First-principles data

1. Ti$_{2}$AlN [P6$_{3}$/mmc], O at a vacancy trap on the Al sublattice: r2SCAN (remark: not checked against measurements) base-10 logarithm of the number of vacancies per host atom needed to bind half of the oxygen atoms at 100 °C -10.6, base-10 logarithm of the number of vacancies per host atom needed to bind half of the oxygen atoms at 400 °C -6.3, base-10 logarithm of the number of vacancies per host atom needed to bind half of the oxygen atoms at 800 °C -4.3
2. NbN [P-6m2], O trapped at a vacancy of Nb: PBEsol on rescaled r2SCAN geometries (remark: not checked against measurements) base-10 logarithm of the number of vacancies per host atom needed to bind half of the oxygen atoms at 100 °C -15.5, base-10 logarithm of the number of vacancies per host atom needed to bind half of the oxygen atoms at 400 °C -9.0, base-10 logarithm of the number of vacancies per host atom needed to bind half of the oxygen atoms at 800 °C -6.0
3. nickel monosilicide (NiSi) [Pnma], O at a vacancy trap on the Si sublattice: r2SCAN (remark: not checked against measurements) base-10 logarithm of the number of vacancies per host atom needed to bind half of the oxygen atoms at 100 °C -15.1, base-10 logarithm of the number of vacancies per host atom needed to bind half of the oxygen atoms at 400 °C -8.4, base-10 logarithm of the number of vacancies per host atom needed to bind half of the oxygen atoms at 800 °C -5.3
4. ditungsten carbide (W$_{2}$C) [P$\bar{3}$1m], O at a vacancy trap on the C sublattice, energetically preferred site on the C sublattice: r2SCAN+rVV10 on rescaled r2SCAN geometries (remark: not checked against measurements; includes the vacancy's move to another kind of site) base-10 logarithm of the number of vacancies per host atom needed to bind half of the oxygen atoms at 100 °C -10.0, base-10 logarithm of the number of vacancies per host atom needed to bind half of the oxygen atoms at 400 °C -5.7, base-10 logarithm of the number of vacancies per host atom needed to bind half of the oxygen atoms at 800 °C -3.8